Q: What does Boltzmann equation in the hybrid HSE06, with Au's mass set to 63.5 give for CuAu2O4 in I41/a (temperature: 300, mass of: Au, mass: 63.5) (remark: without scattering by spins)?
A: The lattice thermal conductivity along b at 300 K by the Boltzmann equation in HSE06, with one element's mass changed is 12.27 W/(m K) and the lattice thermal conductivity along c at 300 K by the Boltzmann equation in HSE06, with one element's mass changed is 99.15 W/(m K).

Q: What does r2SCAN+rVV10 give for Na<sub>2</sub>SbBr<sub>5</sub> in C2?
A: The net moment is 0.0 μB per atom.